Formula & Symmetry & Theory & Remark & Bulk modulus [GPa] \\
\hline
orthorhombic ordered TiAuIn$_{0.5}$Ga$_{1.5}$ & Fmmm, orthorhombic & GGA-PBEsol & - & 127 \\
rhombohedral ordered Mg$_{0.5}$Zn$_{0.5}$S$_{0.625}$Se$_{0.375}$ & R3m, rhombohedral & PET-OMAD-S (machine-learned potential) & - & 59 \\
tetragonal GaCoMn$_{2}$ & P4mm, tetragonal & GGA-PBEsol & doubtful & 186 \\
trigonal Al$_{8}$CuAgW$_{2}$ & P312, trigonal & MACE-MPA-0 (machine-learned potential) & - & 133 \\
tetragonal CdNa$_{2}$GeS$_{4}$ & I$\bar{4}$2m, tetragonal & r²SCAN & - & 34 \\
orthorhombic NbW$_{3}$ & Pmm2, orthorhombic & GGA-PBEsol & - & 278 \\
Ge4S7Te & R3m & GGA-PBEsol & - & 49 \\
tetragonal Y$_{2}$SbTe & P4/mmm, tetragonal & PET-OMAD-S (machine-learned potential) & - & 64 \\
monoclinic PtPdSr$_{2}$Sb$_{2}$ & Pc, monoclinic & GGA-PBEsol & - & 70 \\
orthorhombic ZnCoRuY$_{2}$ & Imm2, orthorhombic & PET-OMat-S (machine-learned potential) & - & 90 \\
rock salt YAs & Fm$\bar{3}$m, cubic & r²SCAN & - & 82 \\
monoclinic InHg$_{2}$CuS$_{4}$ & Cm, monoclinic & GGA-PBEsol & - & 64 \\
hexagonal Os$_{7}$Re & P$\bar{6}$m2, hexagonal & PET-OMAD-S (machine-learned potential) & - & 376 \\
trigonal ordered Mg$_{0.5}$Cd$_{0.25}$Zn$_{0.25}$Se & P3m1, trigonal & PET-OMat-S (machine-learned potential) & - & 47 \\
RbTaOI2Br2 & C2, No. 5 & HSE06+D3(BJ) & - & 21 \\
orthorhombic ordered Sn$_{0.5}$Ge$_{0.25}$Si$_{0.25}$O$_{2}$ & Cmmm, orthorhombic & r²SCAN & - & 244 \\
cubic ZnAu$_{2}$Ni & Fm$\bar{3}$m, cubic & HSE & - & 150 \\
LaGaAl & P63/mmc & HSE & - & 68 \\
tetragonal SnZn$_{2}$AuSr & I4mm, tetragonal & GGA-PBEsol & - & 66 \\
cubic SnRhMnTi & F$\bar{4}$3m, cubic & MACE-MPA-0 (machine-learned potential) & - & 133 \\
monoclinic Sn$_{2}$WZrSe$_{8}$ & C2/m, monoclinic & PET-MAD-S 1.6 (machine-learned potential) & - & 33 \\
MgNb2S6 & C2/m & GGA-PBEsol & - & 25 \\
triclinic ordered Si$_{0.25}$Ge$_{0.75}$S$_{1.5}$Se$_{0.5}$ & P1, triclinic & HSE06+D3(BJ) & - & 18 \\
trigonal ordered Hg$_{0.125}$Zn$_{0.875}$S$_{0.75}$Se$_{0.25}$ & P3m1, trigonal & PET-OMAD-S (machine-learned potential) & - & 70 \\